DFT results

At the r²SCAN level, Sr4CaSi2 [Pbam, orthorhombic] shows a heat of formation of -0.29 eV per atom. At the r2SCAN+rVV10 level, NiSi2S5 [Pnma] (no spin) shows a heat of formation of -0.62 eV per atom. According to r2SCAN+rVV10, MgBeSi2N4 [I-4, tetragonal] has a heat of formation of -1.35 eV per atom. According to r2SCAN+U+rVV10, NiGeF7 [I4/m, tetragonal] has a heat of formation of -2.19 eV per atom. According to r²SCAN, TaMo2N3 [C2/m, monoclinic] has a heat of formation of -0.65 eV per atom. At the r²SCAN level, Mn4Ni [I4/m, tetragonal] shows a heat of formation of -0.10 eV per atom. At the r2SCAN+rVV10 level, TiMo6Se8 [P-1, triclinic] shows a heat of formation of -0.72 eV per atom. At the r2SCAN+rVV10 level, Pb3ZrO5 [P2_1/m, monoclinic] shows a heat of formation of -2.09 eV per atom. At the r²SCAN level, TaNb3Be4B4 [P42cm] shows a heat of formation of -0.72 eV per atom. At the r2SCAN+rVV10 level, CuSc2O3(TeO3) [Pbca, orthorhombic] shows a heat of formation of -2.40 eV per atom. According to r²SCAN, Lu4O5 [P-1, triclinic] has a heat of formation of -3.51 eV per atom. At the r2SCAN+U level, NiMnO2 [Pnnm] shows a heat of formation of -1.49 eV per atom. According to r²SCAN, YSn [Cmcm, orthorhombic] has a heat of formation of -0.85 eV per atom. At the r²SCAN level, Ti2SiAs [Cmcm, orthorhombic] shows a heat of formation of -0.88 eV per atom. According to r2SCAN+rVV10, Fr2SbH [Cmcm, orthorhombic] has a heat of formation of -0.43 eV per atom. At the PBEsol level, Ca2Fe3RhAs4 [P4_2/mcm, tetragonal] shows a heat of formation of -0.64 eV per atom.